DFT results

## a-SiO2 slab with 4.1 surface OH per nm², reaction [C5H8O2]H* + RuO4 → [C5H8O2]ORuO2(OH)* at a full inhibitor layer of pivalic acid (bound by tBuCOOH + OH* → C5H9O2* + H2O; 2.8 per nm²), 10 Pa gas pressure, 1.45 nm² cell
transition-state theory on rev-vdW-DF2//r2SCAN+rVV10 results
remark: not checked against measurements; one patch of a glass that a learned potential made; the slab has a lower form; with estimated vibrations
log10(net TOF / s⁻¹) at 150 °C, without competing reactions: -9.7
log10(net TOF / s⁻¹) at 250 °C, without competing reactions: -7.7
log10(net TOF / s⁻¹) at 350 °C, without competing reactions: -6.4